- RuSc$_2$Sn$_2$ (C2/m): r2SCAN colour CIELAB (L*) 77, colour CIELAB (a*) 0.00, colour CIELAB (b*) 5, colour CIELAB (C*) 5